Computed values

[PET-OMAD-S (machine-learned potential)] rutile GeO2, [001] axis strained uniaxially by -3%: ΔE vs. the undeformed cell = 11.64 meV atom⁻¹, longitudinal stress in uniaxial tension (+) or compression (−) = -13.38 GPa
[vdW-DF-C09] tetragonal BaPd2Bi2 (P4/mmm, No. 123): density of states within about 0.2 eV of the Fermi energy = 0.546 states/eV per atom
[PBEsol] monoclinic BaCaMg4Sb4 (P2/m, No. 10): Sb-site bond length averaged over the 4 nearest neighbours = 2.872 Å
[PBEsol] tetragonal Pb2HfZrO6 (P4/mmm, No. 123) (remark: doubtful): average electron effective mass = 0.26 m₀